ordered Sn₀.₁₈₇₅Ge₀.₁₈₇₅Si₀.₆₂₅ (Cm), Ga replacing Ge (site 1 of 3), site fraction 1/6 | HSE06 (remark: doubtful: it includes the strain energy of another functional's geometry) | substitution energy 0.28 eV
ZrNiSi (Imm2), Hf replacing Zr (site 1 of 2), site fraction 1/8 | PBEsol | substitution energy 0.14 eV
BaMg₂AgGa (I4mm), Rb replacing Ba, site fraction 1/5 | HSE06 | substitution energy 1.51 eV
chalcopyrite AgAlS₂ (I4̄2d), Sc replacing Ag, site fraction 1/8 | SevenNet-0 (machine-learned potential) | substitution energy -2.34 eV
Hg₄Zn₂Se₃Te₃ (Pm), S replacing Se (site 1 of 3), site fraction 1/6 | r2SCAN | substitution energy 0.05 eV
Pt₃AuSb₈ (R3̄), Sn replacing Sb (next to 1 Au, 2 Pt and 1 Sb), site fraction 1/16 | OFR2 (remark: doubtful: it includes the strain energy of another functional's geometry) | substitution energy -0.10 eV
thortveitite-type Sc2Ge2O7 (C2/m), C substituting for Ge, 1 in 6 | r2SCAN+D3(BJ) (remark: doubtful: it includes the strain energy of another functional's geometry) | substitution energy 3.26 eV
V4GaSiN2 (P-6m2), Mn substituting for V (site 1 of 2), 1 in 16 | r2SCAN (remark: doubtful: the cells may be in different spin or electronic states, so their differences needn't come from the stated change) | substitution energy 0.74 eV
Nb₂O₅ (P1̄), Ga replacing Nb, site fraction 1/8 | r2SCAN | substitution energy 7.46 eV
CsCaHF₂ (P4/mmm), Na replacing Ca, site fraction 1/6 | PBEsol | substitution energy 4.17 eV
CaLa₂ZrO₆ (R3), Hf replacing La (site 2 of 2), site fraction 1/6 | SevenNet-l3i5 (machine-learned potential) | substitution energy 1.38 eV
wurtzstannite Cu₂HgGeS₄, In replacing Ge, site fraction 1/4 | TM (remark: doubtful: it includes the strain energy of another functional's geometry) | substitution energy -0.01 eV